Calculated properties

Within PBEsol ΔSCF on r2SCAN+rVV10 geometries, a Ru atom (in a molecule with no bond to the surface; bonded to 10 C) of intact adsorbed Ru(EtCp)2 on amorphous InGaZnO4 with 6.9 OH groups/nm² (coverage 0.86 per nm²) (remark: not checked against measurements; one small patch, and a learned potential made the glass; the surface is metastable, as it has a lower form; less sure for a transition metal in a compound) is found to have a core-level Ru 3d5/2 binding-energy shift (relative to Ru bonded to 10 C in gaseous Ru(EtCp)2) of -0.38 eV.
A surface Ru atom (bonded to 6 Al and 4 Ru, and to In of the adsorbate; level with the adsorbate-free surface's top heavy atom; one of 2 alike) beside reacted InMe3 (split into CH3In (on Al and Ru) and 2 × CH3 (on Al and Ru)) on clean RuAl(110) surface (coverage 1.00 per nm²) was studied in PBEsol ΔSCF on r2SCAN+rVV10 geometries (remark: its lab check passed, but had no case like this; other products may be lower), where its Ru 3d5/2 relative binding energy (substrate line set to zero) equals -0.02 eV.
Within r2SCAN ΔSCF on r2SCAN+rVV10 geometries, a Ru atom (bonded to 7 C) of gaseous tricarbonyl(2,3-dimethylbutadiene)ruthenium (Ru(dmbd)(CO)3) (isolated molecule) (remark: its lab check passed, but lacked some of these elements; less sure for a transition metal in a compound) is found to have a core-level Ru 3d5/2 binding-energy shift (relative to Ru bonded to 10 C in gaseous RuCp2) of 1.64 eV, an initial-state part of the Ru 3d5/2 shift (relative to Ru bonded to 10 C in gaseous RuCp2) of 1.97 eV and a final-state (screening) part of the Ru 3d5/2 shift (relative to Ru bonded to 10 C in gaseous RuCp2) of -0.33 eV.
A Ru atom (bonded to 7 C, and to 4 Mo of the surface) of intact adsorbed (2,4-dimethylpentadienyl)(ethylcyclopentadienyl)ruthenium on clean Mo(110) surface (coverage 0.89 per nm²) was studied in RPBE ΔSCF on r2SCAN+rVV10 geometries (remark: not checked against measurements; partly dissociated, with a bond stretched by over 18%; less sure for a transition metal in a compound), where its core-level Ru 3d5/2 binding-energy shift (relative to Ru bonded to 10 C in gaseous Ru(EtCp)(dmpd), after adding the adsorbate-free surface's work function) equals -1.28 eV.
A Ru atom (in O2Ru; bonded to 2 O, and to 2 Ru of the surface) of reacted RuO4 (split into O2Ru (on Ru) and 2 × O (on Ru)) on clean Ru(0001) surface (coverage 0.99 per nm²) was studied in r2SCAN ΔSCF on r2SCAN+rVV10 geometries (remark: not checked against measurements; other products may be lower; less sure for a transition metal in a compound), where its Ru 3d5/2 BE shift from Ru with 4 bonded O neighbors in RuO4 vapor (WF of the adsorbate-free surface added) equals -9.45 eV, its ruthenium 3d5/2 chemical shift (initial-state part, relative to ruthenium bonded to 4 O in RuO4 vapour, after adding the work function of the surface without adsorbates) equals -5.22 eV and its screening contribution ΔE_scr to the Ru 3d5/2 XPS shift from Ru with 4 O nearest neighbours in RuO4 vapour, after adding the surface's pre-adsorption work function equals -4.23 eV.
A Ru atom (in O4Ru; bonded to 4 O, and to Si of the surface) of reacted RuO4 (split into Ru (on Si) and 4 × O (on Si)) on Si(100)-(2×1), with one Cl on each dimer atom (coverage 0.85 per nm²) was studied in r2SCAN ΔSCF on r2SCAN+rVV10 geometries (remark: not checked against measurements; other products may be lower; less sure, as electrons probably drifted into a level that the hole pulls down; less sure for a transition metal in a compound), where its XPS chemical shift of Ru 3d5/2 vs. Ru bonded to 4 O in RuO4(g) equals -11.13 eV and its electronic relaxation part of the ruthenium 3d5/2 XPS shift, referenced to Ru attached to 4 O in RuO4 vapour equals -3.47 eV.
A Ru atom (bonded to H and 10 C) of intact adsorbed (2,4-dimethylpentadienyl)(ethylcyclopentadienyl)ruthenium on amorphous SiO2 after drying, with 1.4 free OH/nm² and exposed, strained Si centers (coverage 0.69 per nm²) was studied in HSE06 ΔSCF on r2SCAN+rVV10 geometries (remark: not checked against measurements; one small patch, and a learned potential made the glass; the surface is metastable, as it has a lower form; less sure for a transition metal in a compound), where its core-level Ru 3d5/2 binding-energy shift (relative to Ru bonded to 10 C in gaseous Ru(EtCp)(dmpd)) equals 2.04 eV.
Within r2SCAN ΔSCF on r2SCAN+rVV10 geometries, a Ru atom (bonded to 7 C) of intact adsorbed tricarbonyl(2,3-dimethylbutadiene)ruthenium on bare TiN(100) (coverage 0.86 per nm²) (remark: not checked against measurements; less sure for a transition metal in a compound) is found to have a core-level Ru 3d5/2 binding-energy shift (relative to Ru bonded to 7 C in gaseous Ru(dmbd)(CO)3, after adding the adsorbate-free surface's work function) of -3.28 eV, an initial-state part of the Ru 3d5/2 shift (relative to Ru bonded to 7 C in gaseous Ru(dmbd)(CO)3, after adding the adsorbate-free surface's work function) of -1.15 eV and a final-state (screening) part of the Ru 3d5/2 shift (relative to Ru bonded to 7 C in gaseous Ru(dmbd)(CO)3, after adding the adsorbate-free surface's work function) of -2.13 eV.
A Ru atom (bonded to 6 C, and to 2 Si and 2 Ti of the surface) of intact adsorbed RuCp2 on bare C54-TiSi2(001) (coverage 0.64 per nm²) was studied in RPBE ΔSCF on r2SCAN+rVV10 geometries (remark: not checked against measurements; the thin slab distorts; the surface is metastable, as it has a lower form; partly dissociated, with a bond stretched by over 18%; less sure for a transition metal in a compound), where its core-level Ru 3d5/2 binding-energy shift (relative to Ru bonded to 10 C in gaseous RuCp2, after adding the adsorbate-free surface's work function) equals -1.91 eV.